Computed values

When Pb substituting for In in UNi4In (space group F-43m) (1 in 4) is calculated with LDA (remark: doubtful: it includes the strain energy of another functional's geometry), the substitution energy E_sub is 0.9 eV.
We ran r²SCAN+rVV10 on the Al_In defect in Sc₃Pd₂In₃ (space group P-62m) (1 out of 9) (remark: doubtful: it includes the strain energy of another functional's geometry) and found that its substitution energy E_sub is 0.2 eV.
When the Zn_Si defect in Mn5Si3-type Zr₅Si₃ (1 out of 12) is calculated with HSE06 (remark: doubtful), the substitution energy E_sub is 2.0 eV.
We ran PET-OMat-S (machine-learned potential) on the Ga_Si defect in wurtzite-stannite Cu₂MnSiSe₄ (1 out of 4) and found that its substitution energy E_sub is -0.6 eV.
When the S_O defect (site 4 of 4) in La₂ZnO₄ (space group P-1) (1 out of 16) is calculated with PBEsol, the substitution energy E_sub is 1.9 eV.
We ran r²SCAN+D3(BJ) on the Te_Ga defect in GaS (gallium monosulfide) (space group R-3m) (1 out of 14) and found that its substitution energy E_sub is 4.1 eV.
When the Sn_Al defect (site 2 of 3) in Al₃P₂As (space group Cmc2₁) (1 out of 36) is calculated with r2SCAN, the substitution energy E_sub is 2.4 eV.
We ran SevenNet-l3i5 (machine-learned potential) on the Ge_Ga defect in ScGa₂AlN₄ (space group Cmmm) (1 out of 8) and found that its substitution energy E_sub is 1.1 eV.
We ran PET-OMat-S (machine-learned potential) on the Ir_Co defect in MgTaRuCo (space group F-43m) (1 out of 8) and found that its substitution energy E_sub is -1.1 eV.
When the Ir_Al defect in MoSi2-type Cr₂Al (1 out of 9) is calculated with HSE06, the substitution energy E_sub is 0.3 eV.
We ran r2SCAN on the F_O defect (3-fold site) in Ni₅O₈ (space group R-3m) (1 out of 16) (remark: doubtful: it includes the strain energy of another functional's geometry) and found that its substitution energy E_sub is -1.3 eV.
We ran PBEsol on the As_Te defect (site 2 of 3) in Cd₄SeTe₃ (space group Pc) (1 out of 12) and found that its substitution energy E_sub is 1.4 eV.
We ran LDA on the Ge_B defect in SrYBS₄ (space group P2₁/m) (1 out of 4) (remark: doubtful: it includes the strain energy of another functional's geometry) and found that its substitution energy E_sub is 2.0 eV.
We ran r2SCAN on the Al_In defect (site 2 of 3) in Ag₂In₅ (space group I4/mmm) (1 out of 25) and found that its substitution energy E_sub is 0.3 eV.
When the Cl_Te defect in Hf₅Te₄ (space group I4/m) (1 out of 12) is calculated with MACE-MPA-0 (machine-learned potential), the substitution energy E_sub is 0.5 eV.
We ran HSE06 on Hg substituting for Al in Ba2CaAl2As4 (space group P-1) (1 in 8) and found that its substitution energy E_sub is 1.5 eV.
We ran PBEsol on the Nb_Mo defect in HfMoSi (space group P31m) (1 out of 9) and found that its substitution energy E_sub is 0.1 eV.
We ran HSE06 on the Hg_Cu defect in Sr₂CuZn₂Sb₃ (space group P6₃/mmc) (1 out of 6) and found that its substitution energy E_sub is 0.9 eV.
When Ge substituting for As (site 1 of 2) in Y8SiAs4S3 (space group R-3m) (1 in 8) is calculated with HSE06, the substitution energy E_sub is 1.5 eV.
When the Se_Si defect in ZrSiO₄ (zirconium(IV) silicate) (space group I4₁/amd) (1 out of 6) is calculated with PET-OMat-S (machine-learned potential), the substitution energy E_sub is 7.9 eV.
When Pt substituting for Ni in Rb2NiBr4Cl2 (space group I4/mmm) (1 in 4) is calculated with PBEsol, the substitution energy E_sub is -0.6 eV.
When Mg substituting for Ti in ScHf2Zr4Ti (space group P4/mmm) (1 in 4) is calculated with HSE06 (remark: doubtful: it includes the strain energy of another functional's geometry), the substitution energy E_sub is -0.3 eV.
When the Al_Zn defect (site 1 of 2) in SrAg₆Zn₆ (space group C2/m) (1 out of 12) is calculated with PBEsol, the substitution energy E_sub is -0.1 eV.
When the Al_Au defect in Y₇Au₂Te₂ (space group Imm2) (1 out of 6) is calculated with HSE06, the substitution energy E_sub is 1.1 eV.